Computed values

In the lab, In2O3 (Ia-3) shows an electron affinity of 4.5 eV. At the r²SCAN level, the corundum-type In2O3(0001) surface (4.9 Å film) shows an electron affinity of 4.1 eV.
At the HSE06@PBE level, the 4H-SiC(10-10) surface (8.0 Å film, hydrogen-capped) shows an electron affinity of 1.8 eV.
When Si3N4 (amorphous) is measured, the electron affinity is 2.1 eV. At the WC level, the β-Si3N4(0001) surface (5.9 Å film) shows an electron affinity of 3.9 eV.
According to GGA-PBEsol, the (010) surface of FeSbS (P21/c) (5.8 Å film) (remark: doubtful) has an electron affinity of 4.7 eV.
At the GGA-PBE level, a nanosheet of orthorhombic ordered W0.5Mo0.5O3 (Pmc21) (2 layers) (remark: doubtful) shows an electron affinity of 8.3 eV.
At the DFT-LDA level, the monoclinic K2MgMnF6(110) surface (C2/m) (9.3 Å film) shows an electron affinity of 1.8 eV.
At the GGA-PBE level, the ilmenite-type KSbO3(11-20) surface (11.0 Å film) shows an electron affinity of 4.0 eV.
According to GGA-PBEsol, the trigonal GeSi2(11-20) surface (P3m1) (3.9 Å film, hydrogen-capped) has an electron affinity of 3.0 eV.
According to PBE+D3, the monoclinic AgP2(001) surface (P21/c) (7.2 Å film) has an electron affinity of 5.1 eV.
According to DFT-LDA, the (010) surface of thenardite (Na2SO4) (9.8 Å film) has an electron affinity of 2.3 eV.
At the DFT-LDA level, the tetragonal SnSi2(100) surface (I-4m2) (4.1 Å film, hydrogen-capped) shows an electron affinity of 3.7 eV.
According to r²SCAN+D3(BJ), a nanosheet of trigonal SiSSe (P3m1) (1 layer) (remark: doubtful) has an electron affinity of 5.2 eV.
According to DFT-LDA, the rock salt RbBr(110) surface (7.4 Å film) has an electron affinity of 2.1 eV.
According to MS2, a nanosheet of 1T-HfS2 (P-3m1) (3 layers) has an electron affinity of 5.3 eV.
At the WC level, the tetragonal PtS(101) surface (P42/mmc) (9.0 Å film) shows an electron affinity of 5.2 eV.
According to DFT-LDA, the rhombohedral ordered Si0.5Ge0.25Sn0.25(11-20) surface (R3m) (4.1 Å film, hydrogen-capped) has an electron affinity of 3.1 eV.
According to GGA-PBE, the (11-20) surface of In3GaAlAs5 (R3m) (8.4 Å film) has an electron affinity of 3.7 eV.
According to GGA-PBEsol, the (010) surface of Zn2SSe (Cm) (3.9 Å film) has an electron affinity of 3.2 eV.
At the HSE06@PBE level, a nanosheet of orthorhombic ordered W0.5Mo0.5Se2 (Pmma) (1 layer) shows an electron affinity of 3.3 eV.
According to HSE06@PBE, the tetragonal Ba2HfO4(001) surface (I4/mmm) (13.6 Å film) has an electron affinity of 0.8 eV.
In the lab, SnS2 (P-3m1) shows an electron affinity of 4.24 eV. According to TPSS, a sheet of 2H-SnS2 (P-3m1) (1 layer) has an electron affinity of 5.1 eV.
At the HSE level, the (010) surface of In2AlP2As (Imm2) (12.4 Å film) shows an electron affinity of 3.7 eV.
According to r²SCAN+D4, the trigonal ordered In0.5Ga0.5Sb(11-20) surface (P3m1) (9.1 Å film) has an electron affinity of 3.8 eV.
According to DFT-LDA, the (11-20) surface of LiNbS3 (R-3) (12.3 Å film) has an electron affinity of 5.4 eV.